HSE06 predicts that monoclinic RbPaS3 [#12] has a calculated band gap of 2.82 eV.
r²SCAN predicts that Lu2CuPS2 [C2] has a calculated least direct gap of 0.58 eV.
HSE06 gives monoclinic Cs2TlLuF6 [#14] a calculated band gap of 6.29 eV.
PBE gives ScInF6 [P-31c] a density of 3.74 g/cm³, an energy above competing phases of 20 meV/atom and a cohesive energy of 4.88 eV/atom.
r²SCAN gives monoclinic Na2Cu2F7 [#15] a magnetic moment of 0.00 μB/atom.
HSE06 predicts that Be2SeS [I-42d] has a calculated least direct gap of 3.67 eV, a density of 3.43 g/cm³ and an energy above competing phases of 10 meV/atom.
HSE06 predicts that BaGaPbH [P3m1] has a volume of 25.2 Å³/atom.
r²SCAN gives cubic Ag6PdCl8 [#225] a density of 5.11 g/cm³ and a cohesive energy of 2.74 eV/atom.
r²SCAN+rVV10 gives trigonal K2Ac3Te4 [#164] a density of 5.39 g/cm³, an energy above competing phases of 30 meV/atom, a cohesive energy of 4.15 eV/atom and a states at Fermi level of 0.43 per eV per atom.
r²SCAN gives Sr2(BH4)3Cl [Cmcm] a calculated least direct gap of 6.24 eV.
r²SCAN+rVV10 predicts that tetragonal V2FeBeAs2 [#115] has a magnetic moment of 0.16 μB/atom.
HSE06 gives monoclinic ordered Rb0.5Na0.5ScO2 [#12] a calculated least direct gap of 5.21 eV.
r²SCAN predicts that Ba3Rh5Ir [P-3m1] has a magnetic moment of 0.15 μB/atom.
r²SCAN predicts that Li4Ti3Cl8 [R3m] (no spin) has a density of 2.86 g/cm³ and a cohesive energy of 3.67 eV/atom.
HSE06 predicts that rhombohedral Ba3Er4O9 [#146] (remark: 4f levels left out) has a calculated least direct gap of 5.14 eV.
PBE gives monoclinic WNi2Os3 [#6] a magnetic moment of 0.00 μB/atom.
PBE gives orthorhombic Zr2FeAl3 [#53] a density of 5.25 g/cm³, an energy above competing phases of -2 meV/atom, a cohesive energy of 5.09 eV/atom and a states at Fermi level of 0.94 per eV per atom.
r²SCAN+rVV10 predicts that tetragonal KCrIBr2 [#127] has a density of 4.22 g/cm³, an energy above competing phases of 16 meV/atom, a cohesive energy of 3.07 eV/atom and a states at Fermi level of 0.21 per eV per atom.
r²SCAN predicts that orthorhombic SrRhPt2Si2 [#65] has a magnetic moment of 0.00 μB/atom.
r²SCAN+rVV10 predicts that monoclinic RhSCl [#11] has a density of 4.88 g/cm³, an energy above competing phases of 11 meV/atom and a cohesive energy of 4.18 eV/atom.
r²SCAN gives Hf2Co [Fd-3m] a magnetic moment of 0.00 μB/atom.
HSE06 predicts that monoclinic Bi2ScS4Cl [#12] has a calculated least direct gap of 2.83 eV.
r²SCAN gives triclinic LaMn2TeO6 [#1] a largest atomic moment of 3.87 μB, a magnetisation of 0.00 T and a lead of parallel spins over the best other order of -21 meV per magnetic atom.
r²SCAN0 gives Li2CO3 [Cc] a formation energy of -2.05 eV/atom. Experimentally, Li2CO3 (C2/c) has a formation enthalpy of -1215.9 kJ/mol (298 K).
r²SCAN predicts that trigonal CaAl2Sn2 [#164] has a magnetic moment of 0.00 μB/atom.
PBE gives cubic ScPt2Ga [#225] a magnetic moment of 0.00 μB/atom.
r²SCAN predicts that rhombohedral Cs3BiF6 [#148] has a formation energy of -2.82 eV/atom.
r²SCAN+rVV10 gives hexagonal BaAgBi [#194] a magnetic moment of 0.00 μB/atom.
HSE06 predicts that monoclinic Cs2HgSnPo4 [#5] has a calculated band gap of 1.02 eV.
r²SCAN gives hexagonal Li12Ca4La [#187] a calculated band gap of 0.00 eV.
r²SCAN gives tetragonal Ag2MnSnTe4 [#121] a largest atomic moment of 4.39 μB and a magnetisation of 0.00 T.
r²SCANh gives rhombohedral Mg2HgP2 [#166] a magnetic moment of 0.00 μB/atom.